Calculated properties

Compound  Space group  Theory  R at λ = 450 nm [%]  R at λ = 550 nm [%]  R at λ = 633 nm [%]  R at λ = 650 nm [%]
LiPdH  P4/mmm  DFT-r2SCAN  45  37  28  26
orthorhombic Pd7 Y1 Zn5  Imm2  DFT-r2SCAN  53  57  58  59
WC-type niobium nitride  -  DFT-r2SCAN  45  44  43  43
hexagonal Co2 Te1 Y2  P63/mmc  DFT-r2SCAN  42  45  43  42